Computed values

compound, space group, case, functional, remark, result
CuAgIn2S4, "I-4, no. 82", -, PET-OMAD-S (machine-learned potential), -, Γ-point frequency of the computational cell's topmost phonon branch 312.6 cm⁻¹; mixing energy relative to CuInS2 and AgInS2 in the I-42d structure 4.773 meV/atom
Ca6SeTe2S3, "C2, no. 5", -, DFT-HSE06, -, Γ-point frequency of the computational cell's topmost phonon branch 260.8 cm⁻¹; mixing energy relative to Ca6SeTe5 and Ca6SeS5 in the C2/m structure 47.38 meV/atom
ScOBr (scandium oxybromide), "C2/m, no. 12", -, HSE06+D3(BJ), -, Γ-point frequency of the computational cell's topmost phonon branch 631.7 cm⁻¹
MgVO2, "C2/m, no. 12", uniaxial [100] strain of -1%, MACE-MPA-0+D3(BJ) (machine-learned potential), -, Γ-point frequency of the computational cell's topmost phonon branch 482.1 cm⁻¹; energy relative to the unstrained structure 0.656 meV/atom; longitudinal stress in uniaxial tension (+) or compression (−) -2.018 GPa
In2AlGaTe4, "Cm, no. 8", -, PET-MAD-S 1.6 (machine-learned potential), -, Γ-point frequency of the computational cell's topmost phonon branch 336.0 cm⁻¹
LuSbO2, "C2/m, no. 12", -, SevenNet-0 (machine-learned potential), -, Γ-point frequency of the computational cell's topmost phonon branch 485.7 cm⁻¹
Ta2O5 (tantalum(V) oxide), "Pmmn, no. 59", uniaxial [001] strain of -1%, DFT-PBEsol, -, Γ-point frequency of the computational cell's topmost phonon branch 992.0 cm⁻¹; energy relative to the unstrained structure 2.040 meV/atom; longitudinal stress in uniaxial tension (+) or compression (−) -5.714 GPa
Zr2Ti2PdPt3Si4, "Fmm2, no. 42", -, DFT-HSE06, -, Γ-point frequency of the computational cell's topmost phonon branch 359.5 cm⁻¹; mixing energy relative to ZrTiPt2Si2 and ZrTiPd2Si2 in the P-4m2 structure 0.462 meV/atom
BeCdZnS3, Cm, -, PET-OMAD-S (machine-learned potential), -, Γ-point frequency of the computational cell's topmost phonon branch 596.1 cm⁻¹
Ba2GeO4 (barium orthogermanate), "Pnma, no. 62", -, DFT-HSE06, -, Γ-point frequency of the computational cell's topmost phonon branch 779.1 cm⁻¹
YLuH4S4Cl2, "Pm, no. 6", -, DFT-r2SCAN, -, Γ-point frequency of the computational cell's topmost phonon branch 2673 cm⁻¹; mixing energy relative to LuH2S2Cl and YH2S2Cl in the P21/m structure 1.167 meV/atom
CuAuSn2Sb2, "P-4m2, no. 115", -, DFT-r2SCAN, doubtful, Γ-point frequency of the computational cell's topmost phonon branch 128.6 cm⁻¹
Ga2BNAs2, Cm, -, PET-OMat-S (machine-learned potential), -, Γ-point frequency of the computational cell's topmost phonon branch 623.7 cm⁻¹
SiGeS2Se2, "P1, no. 1", -, DFT (LDA), -, Γ-point frequency of the computational cell's topmost phonon branch 530.7 cm⁻¹; mixing energy relative to GeSSe and SiSSe in the Cc structure -3.978 meV/atom
Fe4CoNi, P2/m, -, SevenNet-l3i5 (machine-learned potential), -, Γ-point frequency of the computational cell's topmost phonon branch 298.6 cm⁻¹
SnS2 (tin(IV) sulfide), "I-42d, no. 122", -, DFT-r2SCAN, -, Γ-point frequency of the computational cell's topmost phonon branch 364.7 cm⁻¹